P on Si's site with added H near the interface of SiO2 on Si(001) (model 3) (3.4 Å into the Si from interface 1) was studied in r2SCAN (remark: one site in one model; not checked against measurements), where its binding energy of H relative to a free H atom (positive if bound), charge state +1 before and after binding equals 1.32 eV, its energy required to remove H as a free atom with EF at the top of the Si valence band equals 1.50 eV, its E_bind (isolated H atom reference, EF = EV + Eg/2 of Si, > 0 if bound) equals 1.79 eV and its energy required to remove H as a free atom with EF at the bottom of the Si conduction band equals 2.17 eV.
Be on In's site next to P on In's site in zinc-blende InP (F-43m) (in its lowest form at each charge) was studied in HSE06, where its P_min (q = +1, EF at VBM), lowest principal value of the elastic dipole tensor Pij (P > 0 for expansion) equals -17.5 eV, its median eigenvalue of Pij for q = +1 and EF = Ev (positive = lattice expansion) equals -17.2 eV and its highest principal component of the elastic dipole tensor, P_max (charge state +1, Fermi level at the valence band maximum, positive for expansion of the host) equals -16.0 eV.
Within LDA, antipolar orthorhombic Pbca Hf0.5Zr0.5O2 with cation fractions of 9.38% scandium and 9.38% phosphorus (relaxed lattice parameters and positions (zero stress), one Hf13Zr13Sc3P3O64 SQS, no configurational averaging) (remark: not checked against measurements) is found to have a shortest cell edge in the pseudocubic setting of 4.931 angstrom, a bpc (apc ≤ bpc ≤ cpc) of 5.029 angstrom and a longest pseudocubic lattice parameter of 5.179 angstrom.
A C atom (in a molecule with no bond to the surface; bonded to 2 C and S) of intact adsorbed PhSH on Ru(0001), with a full layer of H in fcc hollows (coverage 0.99 per nm²) was studied in r2SCAN+rVV10, where its interatomic distance between bonded C atoms equals 1.40 angstrom, its r(C-S) equals 1.76 angstrom and its height above the topmost non-hydrogen atom of the adsorbate-free surface equals 3.7 angstrom.
An O atom (bonded to 2 In and 2 Zn; 3.01 Å from the defect) at an O vacancy holding two H (charge 0; as two H on metals; the missing O was bonded to 2 In and 2 Zn; nearest metals In at 2.1 Å, Zn at 2.2 Å, Zn at 2.4 Å, In at 2.8 Å and Zn at 3.0 Å) in amorphous InZnO_x (In/Zn = 1/2) was studied in HSE06 on r2SCAN geometries (remark: such values missed their lab check; a learned potential made the glass; includes a lasting rearrangement of the glass), where its ¹⁷O NMR quadrupolar coupling parameter C_Q equals 1.14 MHz.
the reaction Ir(acac)3* → Ir(CH3C(O)CC(CH3)O)(acac)2* + H* on Ir(111) precovered with 3.7 CH3 per nm² (1.61 nm² cell, acac: acetylacetonate) was studied in harmonic transition-state theory on optB88-vdW//rev-vdW-DF2 (remark: the same calculation in rev-vdW-DF2 missed its lab check on clean surfaces' barriers; any barrier to entering the layer is left out; may be too fast, as any rise to the separated fragments isn't counted), where its log10(sr) at 300 °C, with sr the reactive sticking coefficient without blocking by the layer equals -0.2.
Within RPBE//rev-vdW-DF2, CH3 adsorbed on Si-terminated NbSi2(10-12) precovered with 7.8 CH3 per nm² (1.53 nm² cell) (remark: the same calculation in rev-vdW-DF2 missed its lab check on clean surfaces; the surface itself rearranges; the layer rearranges into a higher form than its reference, and a lower one may exist; may include a further rebuilding of the surface) is found to have an adsorption energy, with more negative values meaning stronger binding of -1.09 eV and a change in adsorbate binding energy from the clean surface (positive = weakened, negative = strengthened) of 0.94 eV.
Within LAK ΔSCF on r2SCAN geometries, an O atom (of a hydroxyl; neighbours In at 2.17 Å (which has 6 O), In at 2.27 Å (5 O), Zn at 2.34 Å (5 O); H at 0.986 Å; 0.99 Å from the defect) at interstitial H (charge -1; as a hydroxyl; nearest metals Ga at 2.4 Å, In at 2.6 Å, In at 2.7 Å, In at 2.7 Å and In at 3.2 Å) in amorphous In-Ga-Zn oxide (In:Ga:Zn = 10:1:1) (remark: a learned potential made the glass; metals trap two of the electrons, and in HSE06 such forms are almost never as stable as charge +1; includes a lasting rearrangement of the glass; without the cell's charged background, about 0.2 eV higher per unit of positive charge) is found to have a ΔEB(O 1s) with respect to the pristine-film O average of 1.15 eV.
The band of the N-H stretch of weakly hydrogen-bonded NH bonded to two Si (one mode per cell) at the reacting site after the step N-H* + SiHCl3 → N-SiHCl2* + HCl on (0001) face of beta-Si3N4 carrying 6.0 NH2 sites and 6.0 NH sites per nm² (in-plane cell area of 1.5 nm²) was studied in r2SCAN+rVV10 (remark: such values missed their lab check in r2SCAN+rVV10; the product may have lower forms; rough for a hydrogen-bonded group), where its anharmonic wavenumber estimated from a Morse potential equals 3315 1/cm.
Within r2SCAN with a full core hole, an O atom (neighbours Ga at 1.85 Å (which has 4 O), Zn at 1.92 Å (4 O), In at 2.06 Å (4 O); 3.03 Å from the defect) at an O vacancy (charge 0; the missing O was bonded to 1 In, 1 Ga and 1 Zn; nearest metals Ga at 1.7 Å, Zn at 1.7 Å, In at 2.9 Å, Ga at 3.1 Å and Ga at 3.2 Å) in amorphous 1:2:1 indium-gallium-zinc oxide (remark: such values missed their lab check; a learned potential made the glass; includes a lasting rearrangement of the glass) is found to have an O K-edge NEXAFS onset shift referenced to the same atom without the defect of -0.29 eV and a ΔE_centroid (O K-edge XAS, relative to the same atom without the defect) of -0.02 eV.
Within r2SCAN with a full core hole, a hydroxyl's O at interstitial H (charge +1) in amorphous 3:2:1 indium-gallium-zinc oxide (remark: such values missed their lab check; a learned potential made the glass; some sites include a lasting rearrangement of the glass) is found to have a site-to-site variation (1σ) in the O K-edge XAS centroid energy across 32 sites of 0.25 eV, a normalized first moment of the O K-edge XAS (528 to 548 eV, 1 eV broadening, aligned to the measured ZnO peak), averaged across the 3 sites with bonds to 1 Ga and 1 Zn of 539.28 eV, an O K-edge XAS centroid (528–548 eV, 1 eV broadening, calibrated to the measured ZnO peak, averaged over the 4 O sites bonded to 2 In) of 539.29 eV, a normalized first moment of the O K-edge XAS (528 to 548 eV, 1 eV broadening, aligned to the measured ZnO peak), averaged across the 8 sites with bonds to 2 In and 1 Ga of 539.42 eV, a normalized first moment of the O K-edge XAS (528 to 548 eV, 1 eV broadening, aligned to the measured ZnO peak), averaged across the 4 sites with bonds to 2 In and 1 Zn of 539.29 eV and a normalized first moment of the O K-edge XAS (528 to 548 eV, 1 eV broadening, aligned to the measured ZnO peak), averaged across the 5 sites with bonds to 1 In and 1 Ga of 539.47 eV.
Within r2SCAN+rVV10 with HSE06 band edges, a Zn_Mo center in α-molybdenum(IV) telluride (remark: a charge may not be stable; a further charge may be stable) is found to have a most positive stable charge state of 2 e and a lower limit of the stable charge states of -2 e.